DFT results

Crystal & Symmetry & System & Method & Net magnetic moment [μB per atom] \\
\hline
rhombohedral LiFe$_6$Ge$_3$Si & R3m, #160 & uniaxial [0001] strain of -3.6% & PW91 & 0.83 \\